DFT results

Q: What does RPA@r²SCAN give for Li3VO4 (C2/m) (remark: doubtful: it includes the strain energy of another functional's geometry)?
A: The enthalpy of formation is -2.3 eV per atom.

Q: What does PET-OMAD-S (machine-learned potential) give for CdSe (Cmcm) (remark: doubtful: it includes the strain energy of another functional's geometry)?
A: The enthalpy of formation is -0.4 eV per atom.
In experiments on CdSe (α, P63mc), the formation enthalpy is -143.1 kJ/mol (298.15 K, selected value from second and third law evaluations, vapour pressure and EMF).

Task: estimate the PET-MAD-S 1.6 (machine-learned potential) result for CaIn2 (R-3m).
Answer: enthalpy of formation -0.3 eV per atom

Q: What does PET-OMAD-S (machine-learned potential) give for MgInAlTe4 (I-4)?
A: The enthalpy of formation is -0.5 eV per atom.

Task: estimate the DFT (PBEsol) result for rhombohedral Ge4 Ni3 (R-3m).
Answer: enthalpy of formation -0.3 eV per atom

Q: What does SOGGA11 give for rhombohedral Au2 Pd3 Sn3 (R-3m)?
A: The enthalpy of formation is -0.3 eV per atom.

Q: What does DFT (PBEsol) give for monoclinic Bi3 La6 P1 Te2 (C2/m)?
A: The enthalpy of formation is -1.3 eV per atom.

Q: What does r2SCAN meta-GGA give for hexagonal Ca1 O1 S1 Zn1 (P6_3mc)?
A: The enthalpy of formation is -2.1 eV per atom.

Q: What does vdW-DF2 give for monoclinic Ba1 Se6 (C2/c) (remark: doubtful: it includes the strain energy of another functional's geometry)?
A: The enthalpy of formation is -0.5 eV per atom.

Task: estimate the MACE-MPA-0 (machine-learned potential) result for rhombohedral Cu4 In3 Sb2 Sn3 (R3m).
Answer: enthalpy of formation 0.0 eV per atom

Task: estimate the HSE06 hybrid DFT result for rhombohedral Ga1 La1 Y3 Zn3 (R3m) (R3m order with 25% unlike pairs) (remark: doubtful: it includes the strain energy of another functional's geometry).
Answer: enthalpy of formation -0.5 eV per atom

Task: estimate the DFT (PBEsol) result for SrMg2Pd (Cmcm).
Answer: enthalpy of formation -0.4 eV per atom